Simulation summary

| formula | space group | system | theory | remark | principal component of A(⁶⁷Zn) with the smallest absolute value [MHz] | intermediate-magnitude principal value of the ⁶⁷Zn hyperfine tensor [MHz] | ⁶⁷Zn HFC tensor eigenvalue of greatest magnitude [MHz] |
|---|---|---|---|---|---|---|---|
| wurtzite ZnO | P63mc | Co on Zn's site, charge +1, spin 2, about Cs symmetry, nucleus: Zn with 4 O at 1.96 to 2.02 Å, 3.24 Å from the atom with the most spin | DFT-HSE06 | the isotropic part lacks core polarization | 0.08 | -0.17 | 0.76 |